Computed values

According to HISS, an O vacancy with added 2 H near the interface of monoclinic HfO2(001) on amorphous SiO2 (5.9 Å into the monoclinic HfO2 from interface 1) (remark: one site in one model; a metastable level in HSE06; the passivant doesn't stay bonded at the defect; its depth differs with its charge; the same calculation in HSE06 missed its lab check) has a trap energy above the monoclinic HfO2 valence band, +3/+2 transition of 0.45 eV.